compound, space group, case, method, remark, result
zinc-blende GeSi, F-43m, "B on Ge's site, ordered model, charge -1", HSE06, -, diagonal element of the isotropic on-site force-constant matrix of B 13.0 eV/Å²
amorphous InGaZnO4 with a low mass density of 5.53 g cm⁻³, -, "O atom (bonded to 1 In, 1 Ga and 2 Zn; 2.80 Å from the defect) at an O vacancy holding one H (charge +1; as H on metal; the missing O was bonded to 1 Ga and 3 Zn; nearest metals Ga at 1.9 Å, Zn at 2.1 Å, Zn at 2.7 Å, Zn at 3.3 Å and Zn at 3.4 Å)", LAK on r²SCAN geometries, such values missed their lab check; a learned potential made the glass, ¹⁷O C_Q 1.53 MHz
clean Ru(0001), -, "C atom (in C2H5Ga; bonded to 2 H, C and Ga) of reacted GaEt3 (split into C2H5Ga (on Ru) and 2 × C2H5 (on Ru)), coverage = 0.99/nm2", r²SCAN on r²SCAN+rVV10 geometries, other products may be lower, "Bader effective charge of carbon in the ground state -0.33 e; net Bader charge of the core-ionized carbon atom, core-hole charge included -1.16 e; number of electrons gained by the adsorbate on core-hole formation from Bader analysis, which overestimates the charge transfer 0.84"
"Ca+Ta co-substituted rocksalt AlN (cation-site fractions: 33.3% Ca, 16.7% Ta)", -, "zero external stress, random alloy modelled by one Al24Ca16Ta8N48 SQS", r²SCAN+rVV10, -, average Bader charge per Al atom 2.48 e; average Bader charge per Ta atom 2.56 e; average Bader charge per Ca atom 1.43 e; average Bader charge per N atom -2.14 e
wurtzite AlN, P63mc, "nitrogen–aluminum divacancy (Vac(N)–Vac(Al)), lowest-energy configuration for each charge state", r2SCAN, not checked against measurements, "relaxation volume for q = -1, EF at the VBM 4.1 Å³; defect relaxation volume in charge state -1 at EF = E_CBM -2.6 Å³; gradient of formation energy against tensile biaxial strain, (001) plane, charge -1, p-type limit (EF at VBM) -219 meV/%; rate of change of the formation energy with uniaxial-stress tensile strain along [100], q = -1, Fermi energy at the valence band edge, lowest value over orientations -79 meV/%; upper limit over orientations of the formation energy vs. tensile strain slope, uniaxial stress along [100], charge -1, Fermi energy at the valence band edge -77 meV/%"
beta-Si3N4, P63/m, "iridium interstitial (Ir(i)), M_tot = 1 μ_B at q = -2, M_tot = 0 μ_B at q = -3, metastable state at q = -3", HISS, "one charge is never the lowest (negative U); such barriers missed their lab check, and real ones can be far lower", "classical activation energy for electron capture at charge -2, from the CC diagram 0.12 eV; Marcus activation energy for electron capture by the defect in charge state -2 0.17 eV"
Mo(NH2)Br2* dissociation to Mo(NH)Br2* and H* on the Mo/N termination of β-Mo2N(001), -, -, harmonic transition-state theory on rev-vdW-DF2, this method missed its lab check on barriers, "200 °C forward rate constant, log10(k/s⁻¹) 0.7; 300 °C forward rate constant, log10(k/s⁻¹) 3.0; 400 °C forward rate constant, log10(k/s⁻¹) 4.6; log₁₀(k_−1/s⁻¹), reverse step, per site with θ = 1 for each reacting adsorbate, T = 300 °C 1.3"
Mo(110) with its terrace covered by 0.9 Cl per nm², -, "etch step *MoOCl3 + *Cl → MoOCl4(g) (the Mo is an adatom, and takes Cl from the terrace), surface area of 1.12 nm² per cell", r²SCAN+rVV10, not checked against measurements, ΔEr for forming the separated products 7.84 eV; reaction energy to the adsorbed product in its lowest form found 1.05 eV; negative of the adsorption energy of the gaseous product in its most stable adsorbed form found 6.79 eV
WF6 on am-SiO2 with a surface OH concentration of 4.1×10¹⁴ cm⁻², -, 0.69 intact molecules per nm², RPBE-D3//r²SCAN+rVV10, "the same calculation in r2SCAN+rVV10 missed its lab check; one small patch, and a learned potential made the glass; the surface is metastable, as it has a lower form; at best metastable, as a reacted form is lower in r2SCAN+rVV10", binding energy to the surface (negative if bound) -0.54 eV
"SiMe3(NHSiMe3) adsorbed on bare CoSi2(111), ending in a Si-Co-Si trilayer", -, 0.91 intact molecules per nm², r²SCAN+rVV10, not checked against measurements, binding energy to the surface (negative if bound) -0.62 eV
"Si(111), with one H on each top Si atom", -, "etch step (*Si)GeI3 + H(g) → *Si• + GeHI3(g) (H• breaking the last Ge-Si back bond, from the Ge side), 1.15 nm² cell", HSE06-D3(BJ)//r²SCAN+rVV10 with a CCSD(T) cluster correction, this method missed its lab check on barriers; its electronic state is in doubt; semilocal DFT tends to lower or remove radicals' barriers, reverse barrier from the adsorbed products 1.19 eV; overall barrier including desorption (largest rise from any state to a later one) 0.61 eV
activated complex in the gas-phase conversion of HfCl4 and SiF(OH)(OSiH3)2 into Hf(OSiF(OSiH3)2)Cl3 and HCl, -, singlet path; second reactant: a molecular model of a silanol beside a fluoride; surface modeled: silica, ωB97X-D3(BJ), "another of the model's groups binds in the highest saddle, which may lie too low", Hf···Cl separation in the bond undergoing cleavage 2.70 Å; MBO of the breaking Hf–Cl bond 0.47; H···O separation in the bond undergoing cleavage 1.41 Å; MBO of the breaking H–O bond 0.22; forming Hf–O bond length 2.14 Å; MBO of the forming Hf–O bond 0.62
[CH3][N]1[SiH]2[N]([CH3])[C]12[CH3] adsorbed on Co(0001), -, -, r²SCAN+rVV10//rev-vdW-DF2, "the same calculation in rev-vdW-DF2 missed its lab check; some starts fell apart, so it may be short-lived", "ΔE_ads (negative for stable adsorption) -3.70 eV; E_form using CH4, NH3, SiH4 and H2 gases as references 2.51 eV"
the gas-phase dissociative ionization e⁻ + ZnEt(OSiMe3) → Zn(OSiMe3) + C2H5⁺ + 2 e⁻, -, -, ωB97M-V//ωB97X-D3(BJ), not checked against measurements, thermochemical threshold at 0 K 11.01 eV
the 180° domain wall on (31-40) in wurtzite BeO, -, "an IDB* with a kink every 3½ cells, whose step moves those kinks, at +4% biaxial strain across the polar axis", PBEsol, not checked against measurements, DW energy 203.3 mJ/m²; Peierls barrier of the domain wall per unit area 109.3 mJ/m²; difference in polarization between the domains on either side of the wall 225.5 μC/cm²
parallel bilayer of SnS2 on GaSe midway between AbbA BcA and AbbA CaB stacking, -, "atomic planes listed from the bottom, A/B/C for anions, layers strained to share one in-plane unit cell", rev-vdW-DF2, not checked against measurements, potential step (top vacuum minus bottom vacuum) -112.0 mV